Calculated properties

formula & symmetry & functional & remark & result & experiment \\
\hline
In$_2$Zn$_4$LiNaTe$_8$ & #6 & HSE06 hybrid DFT & - & calculated minimum direct energy gap 2.04 eV; crystal density 4.97 g/cc; decomposition energy ΔE$_d$ (compound minus competing phases) 25 meV per atom & - \\
MgCo2O4 & Pnma & HSE06 hybrid DFT & - & calculated minimum direct energy gap 3.85 eV & - \\
GaAl2As3 & I-4m2 & HSE06 hybrid DFT & - & calculated minimum direct energy gap 2.14 eV & - \\
AlLaSr$_2$Ge$_2$O$_9$ & #15 & HSE06 hybrid DFT & - & calculated minimum direct energy gap 5.22 eV & - \\
GeSiC2 & Pmc21 & r2SCAN meta-GGA & - & calculated minimum direct energy gap 2.98 eV & - \\
ScYTe$_2$Se$_2$ & #2 & HSE06 hybrid DFT & - & calculated minimum direct energy gap 0.65 eV & - \\
RbTlCdTe$_3$ (rubidium thallium cadmium telluride) & #9 & HSE06 hybrid DFT & - & calculated minimum direct energy gap 1.35 eV & - \\
Sc$_2$O$_3$ (scandia) & #33 & HSE06 hybrid DFT & - & calculated minimum direct energy gap 6.03 eV & Sc2O3 (Ia-3): band gap 6.0 eV (approximate) \\
HoNbO3 & Ima2 & HSE06 hybrid DFT & 4f levels left out & calculated minimum direct energy gap 2.23 eV & - \\
CuAlSi2P4 & I-4 & HSE06 hybrid DFT & - & calculated minimum direct energy gap 1.63 eV & - \\
LuO$_4$N & #82 & r²SCANh & - & calculated minimum direct energy gap 4.23 eV; crystal density 3.92 g/cc; decomposition energy ΔE$_d$ (compound minus competing phases) 143 meV per atom & - \\
Mg$_7$Cs$_4$Ge$_6$Sb$_{10}$ & #161 & HSE06 hybrid DFT & - & calculated minimum direct energy gap 1.12 eV & - \\
LiBeN (lithium beryllium nitride) & #129 & HSE06 hybrid DFT & - & calculated minimum direct energy gap 4.92 eV & - \\
Ga2HgSiP4 & I-42m & HSE06 hybrid DFT & - & calculated minimum direct energy gap 2.14 eV; calculated E$_g$ (with SOC) 2.07 eV; crystal density 4.93 g/cc; decomposition energy ΔE$_d$ (compound minus competing phases) 4 meV per atom & - \\
AuCdCuSiTe$_4$ & #7 & HSE06+D3 & - & calculated minimum direct energy gap 1.16 eV; crystal density 6.78 g/cc; decomposition energy ΔE$_d$ (compound minus competing phases) 28 meV per atom & - \\
MgSbSe$_2$I & #11 & HSE06+D3 & - & calculated minimum direct energy gap 1.69 eV; crystal density 5.09 g/cc & - \\
CuHg$_2$GaTe$_4$ (copper mercury gallium telluride) & #31 & HSE06 hybrid DFT & - & calculated minimum direct energy gap 0.64 eV & - \\
orthorhombic PZO & - & HSE06 hybrid DFT & - & calculated minimum direct energy gap 3.86 eV & - \\
BiAsSe$_3$ & #62 & HSE06 hybrid DFT & - & calculated minimum direct energy gap 1.07 eV & - \\
GaInAsP & #24 & HSE06 hybrid DFT & - & calculated minimum direct energy gap 1.31 eV; crystal density 4.99 g/cc; decomposition energy ΔE$_d$ (compound minus competing phases) 38 meV per atom & - \\
Cu$_2$CdTiSe$_4$ (copper cadmium titanium selenide) & #31 & HSEsol & - & calculated minimum direct energy gap 1.69 eV; calculated E$_g$ (with SOC) 1.66 eV; crystal density 5.49 g/cc; decomposition energy ΔE$_d$ (compound minus competing phases) 89 meV per atom & - \\
SiS$_2$F$_{12}$ & #58 & HSE06+D3 & - & calculated minimum direct energy gap 7.57 eV; crystal density 2.58 g/cc; decomposition energy ΔE$_d$ (compound minus competing phases) 31 meV per atom & - \\
Li$_2$PtC$_6$ (lithium platinum carbide) & #166 & HSE06 hybrid DFT & - & calculated minimum direct energy gap 5.15 eV; crystal density 3.31 g/cc & - \\
LiAgTe$_6$ (lithium silver telluride) & #1 & HSE06 hybrid DFT & - & calculated minimum direct energy gap 0.57 eV & - \\